Simulation summary

Q: What does DFT-r2SCAN give for Hf2N2O in Cmcm (on the lattice of Ti2N2O) (remark: doubtful)?
A: The hole eff. mass (directional harmonic avg.) is 0.472 m₀.

Q: What does DFT-PBE give for an atomically thin sheet of CuBi2S4?
A: The N(E) within ~0.2 eV of EF is 0.558 states/eV per atom.

Task: estimate the EAM (force field) result for Fe2PtCo in Pmm2.
Answer: lowest zone-center optical phonon frequency (negative if imaginary) 70.70 cm-1

Task: estimate the DFT-PBE result for MoSiC2 in R3m (-2.4% biaxial strain in the (10-10) plane).
Answer: average volume per atom 11.4 Å³ per atom